## VN (space group P-6m2), dissolved Mg, rich limits set by the pure elements or spontaneous vacancies, ignoring other compounds
PBEsol on r2SCAN geometries results
remark: the same calculation in r2SCAN missed its lab check; a structure wasn't relaxed in its final electronic state; this route is in doubt
equilibrium activation energy for diffusion by the V vacancy mechanism, relative to its most stable site (V-rich limit): 6.90 eV
equilibrium activation energy Q for diffusion via V vacancies in the N-rich limit, measured from its lowest-energy site: 4.14 eV